First-principles data

ScNbN$_2$Br$_2$, free-standing 2D crystal by HSEsol -> computed largest eigenvalue gap in the neighborhood of the Fermi level 1.601 eV, computed E$_{gap}$ (HOMO-LUMO) 1.601 eV
ferroelectric lithium tantalate in R3c by HSE06@PBE -> computed largest eigenvalue gap in the neighborhood of the Fermi level 5.678 eV, computed E$_{gap}$ (HOMO-LUMO) 5.678 eV [experiment: band gap 4.7 eV]
tetragonal ZrOS in P4/nmm, As substituting for S, 1 in 8 by PBE+D2 -> computed largest eigenvalue gap in the neighborhood of the Fermi level 0.335 eV, computed E$_{gap}$ (HOMO-LUMO) 0.000 eV
YAlN$_2$ in R$\bar{3}$m, point defect Hg$_\text{Y}$, 1 in 7 by DFT (LDA) -> computed largest eigenvalue gap in the neighborhood of the Fermi level 1.046 eV, computed E$_{gap}$ (HOMO-LUMO) 0.000 eV
Zn$_3$SeTe$_2$ in I$\bar{4}$m2, point defect Vac$_\text{Te}^{0}$, 30-atom cell by DFT-PBEsol -> computed largest eigenvalue gap in the neighborhood of the Fermi level 1.291 eV, computed E$_{gap}$ (HOMO-LUMO) 1.291 eV
Li3Bi in P63/mmc, Se substituting for Bi, 1 in 6 by revPBE+D3(BJ) (remark: doubtful: the moment doesn't fit the electron count, so bands are partly filled on this k-mesh) -> computed largest eigenvalue gap in the neighborhood of the Fermi level 0.330 eV, computed E$_{gap}$ (HOMO-LUMO) 0.000 eV [experiment: undoped Li3Bi (Fm-3m): band gap 0.7 eV (thermal gap)]
WO$_3$ (tungsten trioxide) in P$\bar{4}$2$_1$m by DFT-PBEsol -> computed largest eigenvalue gap in the neighborhood of the Fermi level 1.154 eV, computed E$_{gap}$ (HOMO-LUMO) 1.154 eV [experiment: WO3 (P21/c): band gap 2.6 eV (n-type)]
α-gallium fluoride, point defect S$_\text{F}$, 16.7% S by HSE06@PBE (remark: doubtful) -> computed largest eigenvalue gap in the neighborhood of the Fermi level 2.208 eV [experiment: undoped GaF3 (R-3c): band gap 9.8 eV]
WSeS (tungsten sulfoselenide), point defect As$_\text{Se}$ in a sheet, 14.3% As by DFT-PBE -> computed largest eigenvalue gap in the neighborhood of the Fermi level 1.551 eV, computed E$_{gap}$ (HOMO-LUMO) 0.000 eV
CdSn$_5$S$_6$ in Pm by DFT-HSE06 -> computed largest eigenvalue gap in the neighborhood of the Fermi level 1.068 eV, computed E$_{gap}$ (HOMO-LUMO) 1.068 eV
Cs$_2$AgYCl$_6$ in Fm$\bar{3}$m by DFT-PBE -> computed largest eigenvalue gap in the neighborhood of the Fermi level 3.858 eV, computed E$_{gap}$ (HOMO-LUMO) 3.858 eV
MgAl$_2$SiO$_6$ in P$\bar{3}$m1 by PBE+D3(BJ) -> computed largest eigenvalue gap in the neighborhood of the Fermi level 1.412 eV, computed E$_{gap}$ (HOMO-LUMO) 1.412 eV